Computed values

O-site C with added H close to the a-Al$_2$O$_3$/a-InGaZnO$_4$ interface, 0.1 Å into the amorphous InGaZnO4 from interface 2 by HSE06 (remark: one site in one model; the passivant doesn't stay bonded at the defect) → net spin magnetic moment in charge state +7 0.00 μB
C_O with an additional H near the a-SiO$_2$/a-InGaZnO$_4$ interface, model 2, 6.6 Å into the amorphous InGaZnO4 from interface 1 by HSE06 (remark: one site in one model) → net spin magnetic moment in charge state -1 0.00 μB
interstitial H near the pseudomorphic Al$_{0.25}$Ga$_{0.75}$As/GaAs(001) interface, 7.0 Å into the GaAs from interface 2, bonded to 1 As + 1 Ga at charge +1, bonded to 1 Ga at charge -1 by HSE06 (remark: one site in one model) → net spin magnetic moment in charge state 0 1 μB, H–Ga bond length, the shortest bond of the H atom, in charge state 0 1.671 Å, IAO-based partial atomic charge on H at total charge 0 -0.07 e, maximum Hirshfeld spin moment on a single atom (As), charge state 0 0.33 μB
O vacancy with added H near the amorphous La$_2$O$_3$/amorphous SiO$_2$ interface, 3.1 Å into the amorphous La2O3 from interface 1 by HSE06 (remark: one site in one model; the passivant doesn't stay bonded at the defect; its depth differs with its charge) → net spin magnetic moment in charge state +2 1 μB, H–O bond length, the shortest bond of the H atom, in charge state +2 0.980 Å, IAO-based partial atomic charge on H at total charge +2 0.32 e, maximum Hirshfeld spin moment on a single atom (La), charge state +2 0.29 μB
interstitial O near the HfO$_2$/Ge(001) interface, 5.9 Å into the amorphous HfO2 from interface 1, the upper (001) face of Ge against HfO2, bonded to 3 Hf + 1 O at charge 0, bonded to 3 Hf at charge -2 by HSE06 (remark: one site in one model; the defect moves or rebonds away from this site; its depth differs with its charge) → net spin magnetic moment in charge state -2 0.00 μB, O–Hf bond length, the shortest bond of the O atom, in charge state -2 1.953 Å, IAO-based partial atomic charge on O at total charge -2 -0.73 e
vacant Ga site near the interface of pseudomorphic Al$_{0.25}$Ga$_{0.75}$N on GaN(0001), 1.6 Å into the Al0.25Ga0.75N from interface 1, the Ga face, (0001), of GaN against Al0.25Ga0.75N, at a site bonded to 4 N by HSE06 (remark: one site in one model) → net spin magnetic moment in charge state -2 1 μB, d$_{min}$(N–N) across the vacancy, q = -2 3.52 Å, maximum Hirshfeld spin moment on a single atom (N), charge state -2 0.75 μB
C on O's site with added H near the interface of amorphous HfO2 on amorphous InGaZnO4, 3.7 Å into the amorphous InGaZnO4 from interface 2 by HSE06 (remark: one site in one model; the passivant doesn't stay bonded at the defect; its depth differs with its charge) → net spin magnetic moment in charge state +7 0.00 μB
Si-site vacancy with H added, near the interface of SiO$_2$ on the polar faces of 4H-SiC, 0.7 Å into the 4H-SiC from interface 1, the Si face, (0001), of 4H-SiC against SiO2 by HSE06 (remark: one site in one model) → net spin magnetic moment in charge state -3 0.00 μB, H–C bond length, the shortest bond of the H atom, in charge state -3 1.102 Å, IAO-based partial atomic charge on H at total charge -3 0.24 e
single Se atom on suspended monolayer h-BN with a tetravacancy formed by removing one N and its three nearest neighbours, its 6 edge atoms substituted by O, at the transition state for passing through by RPBE-D3(0) on r2SCAN+rVV10 geometries → total magnetic moment μ$_{tot}$ (spin contribution) 2 μB
missing oxygen atom with 2 added hydrogen atoms near the monolayer-MoS$_2$/amorphous-SiO$_2$ interface, 1.8 Å into the amorphous SiO2 from interface 1 by HSE06+D3(BJ) (remark: one site in one model; the passivant doesn't stay bonded at the defect) → net spin magnetic moment in charge state +2 0.00 μB
a Si vacancy near the interface of HfO2/SiO2 on Si(110), 0.8 Å into the Si from interface 1, the upper (110) face of Si against SiO2, at a site bonded to 1 O + 3 Si by HSE06 (remark: one site in one model) → net spin magnetic moment in charge state +2 0.00 μB, shortest distance between neighbouring atoms across the vacancy, O-Si, charge state +2 1.65 Å
interstitial O near the interface of HfO2/SiO2 on Si0.75Ge0.25(001) strained to Si, 0.0 Å into the Si0.75Ge0.25 from interface 1, the upper (001) face of Si0.75Ge0.25 against SiO2, bonded to 2 Si at charge 0, bonded to 2 Si at charge -2 by HSE06 (remark: one site in one model; its rebonding leaves an atom further out short of a bond) → net spin magnetic moment in charge state -2 0.00 μB, O–Si bond length, the shortest bond of the O atom, in charge state -2 1.635 Å, IAO-based partial atomic charge on O at total charge -2 -0.94 e